{"compound": "AlEt3 adsorbed on Si(100)-(2×1), with one F on each dimer atom", "system": "molecularly adsorbed at 0.85 per nm²", "method": "r2SCAN+rVV10", "remark": "at best metastable, as a reacted form is lower in r2SCAN+rVV10", "shortest Al_ads–F_surf bond distance [Å]": 2.12, "maximum adsorption-induced Al–C bond length change [Å]": 0.022, "maximum adsorption-induced C–H bond length change [Å]": 0.011}